CsAuClF$_2$ (C2/m) was studied in r2SCAN+rVV10, where its V/N equals 25.1 A^3/atom.